crystal & space group & case & functional & remark & result \\
\hline
C-type yttria & - & H_i-Zr_Y, charge -1, spin 1/2, on the Y site with 6 O at a mean 2.28 Å, about C1 symmetry, nucleus: O with 1 Zr at 2.18 Å and 3 Y at 2.25 to 2.30 Å, 2.18 Å from the atom with the most spin & r2SCAN on HSE06 geometries & in a test radical the isotropic part was over 25% off the all-electron value & isotropic part of the ¹⁷O hyperfine tensor -11.8 MHz; anisotropic ¹⁷O hyperfine coupling constant b (A∥ = a + 2b) -4.09 MHz \\
monoclinic hafnia & - & Li_i-Ti_Hf, charge 0, spin 1/2, about C1 symmetry, nucleus: O with 2 Hf at 2.04 to 2.12 Å, 1 Li at 2.10 Å and 1 Ti at 2.12 Å, 2.12 Å from the atom with the most spin & HSE & - & isotropic part of the ¹⁷O hyperfine tensor 2.28 MHz; anisotropic ¹⁷O hyperfine coupling constant b (A∥ = a + 2b) -2.55 MHz; e²qQ/h for ¹⁷O -1.38 MHz; asymmetry parameter of the electric-field-gradient (EFG) tensor 0.36; atomic spin population (Voronoi partitioning) 0.017 electrons; p-projected spin magnetization within the atom's PAW sphere 0.004 electrons \\
HfZrO4 & Pc & Ga on Hf's site next to N on O's site, polar orthorhombic phase, Hf and Zr in alternate (001) planes, charge +1, spin 1/2, on the O site with 2 Hf and 1 Zr at a mean 2.11 Å, about C1 symmetry, nucleus: O with 2 Zr at 2.03 to 2.16 Å and 1 Hf at 2.10 Å, 2.61 Å from the atom with the most spin & PBEsol on HSE06 geometries & - & isotropic part of the ¹⁷O hyperfine tensor -7.99 MHz; anisotropic ¹⁷O hyperfine coupling constant b (A∥ = a + 2b) -6.60 MHz; e²qQ/h for ¹⁷O 1.38 MHz; atomic spin population (Voronoi partitioning) 0.042 electrons \\
zirconium silicate & I4_1/amd & H_i-V_O, charge -2, spin 1/2, about C1 symmetry, nucleus: O with 1 Si at 1.72 Å and 2 Zr at 2.11 to 2.23 Å, 3.81 Å from the atom with the most spin & PBEsol on HSE06 geometries & - & isotropic part of the ¹⁷O hyperfine tensor -18.8 MHz; anisotropic ¹⁷O hyperfine coupling constant b (A∥ = a + 2b) -1.81 MHz; atomic spin population (Voronoi partitioning) 0.015 electrons \\
monoclinic zirconium dioxide & P2_1/c & Nb_Zr-Ge_Zr, charge 0, spin 1/2, about C1 symmetry, nucleus: O with 1 Nb at 2.07 Å and 2 Zr at 2.11 to 2.20 Å, 2.6 Å from the atom with the most spin & HSE & this charge is never the stable one & isotropic part of the ¹⁷O hyperfine tensor -49.9 MHz; anisotropic ¹⁷O hyperfine coupling constant b (A∥ = a + 2b) -6.77 MHz; e²qQ/h for ¹⁷O -1.50 MHz; asymmetry parameter of the electric-field-gradient (EFG) tensor 0.15; atomic spin population (Voronoi partitioning) 0.058 electrons; spin-up minus spin-down s occupation in the atom's PAW sphere 0.006 electrons \\
magnesium oxide & Fm-3m & N_O-N_O, charge +1, spin 1/2, about D2h symmetry, nucleus: O with 6 Mg at 2.05 to 2.19 Å, 2.78 Å from the atom with the most spin, mean of 4 alike & PBEsol on HSE06 geometries & this charge is never the stable one & isotropic part of the ¹⁷O hyperfine tensor 2.13 MHz; anisotropic ¹⁷O hyperfine coupling constant b (A∥ = a + 2b) -2.08 MHz; atomic spin population (Voronoi partitioning) 0.012 electrons \\
beta-gallium(III) oxide & C2/m & Ti_Ga-C_O, charge 0, spin 1/2, on the Ga site with 6 O at a mean 2.00 Å and the O site with 3 Ga at a mean 1.87 Å, about Cs symmetry, nucleus: O with 3 Ga at 1.84 to 1.96 Å, 3.02 Å from the atom with the most spin & DD-PBE0 on HSE06 geometries & this charge is never the stable one & isotropic part of the ¹⁷O hyperfine tensor -8.88 MHz; anisotropic ¹⁷O hyperfine coupling constant b (A∥ = a + 2b) -3.84 MHz; e²qQ/h for ¹⁷O 6.48 MHz; atomic spin population (Voronoi partitioning) 0.027 electrons \\
sapphire (aluminum oxide) & - & Hf_Al-Hf_Al, charge +1, spin 1/2, about D3 symmetry, nucleus: O with 4 Al at 1.81 to 1.98 Å, 4.49 Å from the atom with the most spin, mean of 6 alike & HSE & - & isotropic part of the ¹⁷O hyperfine tensor -1.12 MHz; anisotropic ¹⁷O hyperfine coupling constant b (A∥ = a + 2b) -0.25 MHz; e²qQ/h for ¹⁷O 2.56 MHz; asymmetry parameter of the electric-field-gradient (EFG) tensor 0.34; atomic spin population (Voronoi partitioning) 0.001 electrons; p-projected spin magnetization within the atom's PAW sphere 0.001 electrons \\
rutile germania & - & Hg_Ge center, charge -1, spin 1/2, about D2h symmetry, nucleus: O with 2 Ge at 1.83 to 1.85 Å and 1 Hg at 2.09 Å, 2.09 Å from the atom with the most spin, mean of 4 alike & HSE & - & isotropic part of the ¹⁷O hyperfine tensor -60.4 MHz; anisotropic ¹⁷O hyperfine coupling constant b (A∥ = a + 2b) -28.4 MHz; e²qQ/h for ¹⁷O 8.69 MHz; asymmetry parameter of the electric-field-gradient (EFG) tensor 0.29; atomic spin population (Voronoi partitioning) 0.162 electrons; spin-up minus spin-down s occupation in the atom's PAW sphere 0.008 electrons \\
rutile tin dioxide & - & V_Sn-Nb_Sn, charge -2, spin 1/2, about C1 symmetry, nucleus: O with 3 Sn at 2.07 to 2.08 Å, 2.62 Å from the atom with the most spin & r2SCAN on HSE06 geometries & in a test radical the isotropic part was over 25% off the all-electron value & isotropic part of the ¹⁷O hyperfine tensor -16.5 MHz; anisotropic ¹⁷O hyperfine coupling constant b (A∥ = a + 2b) -15.5 MHz \\
hexagonal lanthana & - & Sb_La center, charge -1, spin 1/2, about Cs symmetry, nucleus: O with 3 La at 2.28 to 2.33 Å, 3.02 Å from the atom with the most spin & HSE & this charge is never the stable one & isotropic part of the ¹⁷O hyperfine tensor -15.4 MHz; anisotropic ¹⁷O hyperfine coupling constant b (A∥ = a + 2b) -2.68 MHz; atomic spin population (Voronoi partitioning) 0.027 electrons; spin-up minus spin-down s occupation in the atom's PAW sphere 0.002 electrons; p-projected spin magnetization within the atom's PAW sphere 0.013 electrons \\
alpha-quartz SiO2 & P3221 & B on Si's site next to interstitial Li, charge +1, spin 1/2, about C1 symmetry, nucleus: O with 2 Si at 1.60 to 1.62 Å, 2.61 Å from the atom with the most spin & HSE & - & isotropic part of the ¹⁷O hyperfine tensor -3.63 MHz; anisotropic ¹⁷O hyperfine coupling constant b (A∥ = a + 2b) -3.68 MHz; e²qQ/h for ¹⁷O -5.23 MHz; asymmetry parameter of the electric-field-gradient (EFG) tensor 0.26; atomic spin population (Voronoi partitioning) 0.017 electrons; spin-up minus spin-down s occupation in the atom's PAW sphere 0.001 electrons \\
zircon-type hafnium silicate & - & Cu_Hf center, charge 0, spin 3/2, about Cs symmetry, nucleus: O with 1 Si at 1.63 Å, 1 Cu at 1.98 Å and 1 Hf at 2.27 Å, 1.98 Å from the atom with the most spin & DD-PBE0 on HSE06 geometries & a lower, rearranged state exists; the ground state is unsure & isotropic part of the ¹⁷O hyperfine tensor -24.6 MHz; anisotropic ¹⁷O hyperfine coupling constant b (A∥ = a + 2b) -6.78 MHz; e²qQ/h for ¹⁷O 4.86 MHz; atomic spin population (Voronoi partitioning) 0.117 electrons \\
IGZO & P2/m & W_In center, Ga and Zn ordered in rows, charge +2, spin 1/2, on the In site with 6 O at a mean 2.19 Å, about Ci symmetry, nucleus: O with 1 W at 2.01 Å, 1 Zn at 2.06 Å and 2 In at 2.22 to 2.24 Å, 2.01 Å from the atom with the most spin, mean of 2 alike & r2SCAN on HSE06 geometries & sensitive to the k-mesh; in a test radical the isotropic part was over 25% off the all-electron value & isotropic part of the ¹⁷O hyperfine tensor -10.1 MHz; anisotropic ¹⁷O hyperfine coupling constant b (A∥ = a + 2b) -4.46 MHz \\